Sc$_3$Li$_5$ (space group Cmmm)
functional: LDA
computed band-gap energy: 0.0 eV

(11-20) ZrAl$_2$PbO$_6$ surface (space group P-3m1), 5.2 Å thick layer
functional: HSE06
surface energy γ: 0.6 J/m^2

(11-20) ordered Mg$_{0.5}$Cd$_{0.5}$S$_{0.5}$Te$_{0.5}$ surface (space group R3m), 8.6 Å thick layer
functional: PBEsol
surface energy γ: 0.3 J/m^2

ZnFe$_4$Ta (space group F-43m), neutral vacant Ta site, 24-atom host supercell, chemical potentials taken from the elemental phases
functional: r2SCAN+rVV10
ΔE$_f$: 3.7 eV

TlGdS$_2$ (space group R-3m), neutral interstitial Cu, 28 atoms/cell
functional: PBEsol
total spin moment per cell: 48 μ_B
largest on-site spin moment: 6.861 μ_B

Ga$_2$Cs$_2$AsPO (space group Cm)
functional: r²SCAN
electron band mass: 0.32 m_e

Ga$_3$LaMg$_4$ (space group P4/mmm)
functional: OFR2
electronic DOS in a window of about ±0.4 eV centered on the Fermi energy: 0.346 states/eV per atom

Y4AsPSe2 (space group P2/m), neutral P vacancy, 32-atom cell, from the pure elements
functional: PBEsol
ΔE$_f$: 4.1 eV

BiBa$_2$As$_5$ (space group Cm)
functional: LDA
remark: doubtful: it includes the strain energy of another functional's geometry
ΔE$_{mix}$ vs. C2/m BaAs$_3$ and C2/m BaBi$_3$: 13.74 meV/atom

orthorhombic perovskite ZrSrO$_3$ (space group Pnma)
functional: HISS
computed largest E$_g$ near the Fermi energy: 6.197 eV
computed E$_{gap}$ (HOMO-LUMO): 6.197 eV

Sn3PbSSe2Te (space group I4/mmm)
functional: PBEsol
highest Γ-point phonon frequency of the simulation cell: 192.2 cm⁻¹

paramontroseite VO$_2$, Nb-for-vanadium substitution, 1/8 substitution
functional: PBEsol
electronic DOS in a window of about ±0.4 eV centered on the Fermi energy: 0.491 states/eV per atom
spin polarization around the Fermi energy: 90.85 %
total spin moment per cell: 8 μ_B
largest on-site spin moment: 1.056 μ_B

InPt$_3$Rh, (001)-oriented film, ~8 Å thick ({110} of the parent tetragonal lattice), outermost In replaced by Cd
functional: optPBE-vdW
electronic DOS in a window of about ±0.2 eV centered on the Fermi energy: 1.161 states/eV per atom

Mn$_2$SrBaO$_5$ (space group P4/mmm), neutral Sr self-interstitial, 36-atom host supercell, chemical potentials taken from the elemental phases
functional: HSE06
remark: not the ground state; doubtful: it includes the strain energy of another functional's geometry
ΔE$_f$: 2.6 eV

InAlBP3 (space group Cm)
functional: HSE06
computed band-gap energy: 1.3 eV

CuAu$_3$ (space group Pmmn), Ni-for-Au substitution (site 2 of 2), 1/24 substitution
functional: r²SCAN
lattice parameter a: 4.648 Å
unit-cell parameter b: 5.574 Å
lattice parameter c: 4.928 Å
average distance from the impurity site to the 12 nearest atoms: 2.760 Å
per-atom volume change ΔV/V$_0$: -1.331 %

ZrSe$_3$ (space group P2$_1$/m), Fe-for-Zr substitution, 1/8 substitution
functional: r2SCAN+rVV10
energy of substitution: 5.0 eV

SiS (space group Cmc2$_1$), nanosheet, 4 layers thick
functional: r2SCAN+D3(BJ)
remark: doubtful: the cells may differ in a second way, such as a distortion that only some of them made, so their differences needn't come from the stated change
ionization energy: 5.0 eV

(100) OsK$_2$RbO$_4$ surface (space group I-4m2), 6.3 Å thick layer
functional: WC
E$_{vac}$ − E$_{CBM}$: 2.6 eV

BaPd2Ga (space group Pmmn), (100) surface, 8.7 Å film
functional: r²SCAN
computed band-gap energy: 0.0 eV

(110) Pt$_3$Ru surface (space group P4/mmm), 7.7 Å thick layer
functional: PBEsol
remark: doubtful
electronic DOS in a window of about ±0.2 eV centered on the Fermi energy: 1.418 states/eV per atom

Sr2CaAg6, (10-10) film, about 7 Å thick ({11-20} on the underlying hexagonal axes), with Cd for the outermost Ag
functional: r²SCAN
remark: doubtful
electronic DOS in a window of about ±0.2 eV centered on the Fermi energy: 0.720 states/eV per atom

ZnBeS$_2$ (space group I-42d)
functional: r2SCAN+D3(BJ)
remark: doubtful: it includes the strain energy of another functional's geometry
formation energy from the elements: -1.1 eV atom⁻¹

(11-20) SnNi$_2$Zr surface (space group P6$_3$/mmc), 10.6 Å thick layer
functional: LDA
workfunction: 4.6 eV

(001) WLa$_2$N$_4$ surface (space group Fddd), 13.1 Å thick layer
functional: HSE06
computed lowest direct bandgap: 2.162 eV

Mn$_4$NbZr (space group P-3m1)
functional: HSE06
computed band-gap energy: 0.0 eV

RhTa$_4$, (110)-oriented film, ~10 Å thick ({310} of the parent cubic lattice), outermost Ta replaced by Ti
functional: r²SCAN
electronic DOS in a window of about ±0.2 eV centered on the Fermi energy: 1.050 states/eV per atom

Mo$_5$Sc (space group C2/m)
functional: r²SCAN
lattice parameter a: 10.17 Å
unit-cell parameter b: 3.181 Å
lattice parameter c: 6.375 Å
density: 8.907 g/cm^3
mean NN distance: 2.712 Å
angle between the a and c axes of the conventional cell: 108.5 °

Ti4C2O (space group C2/m), (001) surface, 4.6 Å film
functional: optB88-vdW
computed band-gap energy: 0.0 eV

(110) CdZr surface (space group P4/nmm), 4.3 Å thick layer
functional: r²SCAN
workfunction: 3.7 eV

La3Pd (space group Cmcm), neutral La vacancy (15-fold site), 24-atom cell, Pd-rich
functional: r²SCAN
ΔE$_f$: 1.5 eV

AlFe$_2$ (space group I4/mmm)
functional: PBEsol+DMFT
computed band-gap energy: 0.0 eV